Calculated properties

| Crystal | Symmetry | Case | Theory | Strain-induced change in total energy [meV per atom] | Average in-plane stress (σxx + σyy)/2 (tensile > 0) [GPa] |
|---|---|---|---|---|---|
| Cu1 Nb1 O3 | C2/m | biaxial ε∥ = +1%, (001) plane | MACE-MPA-0+D3(BJ) (machine-learned potential) | 0.900 | 1.033 |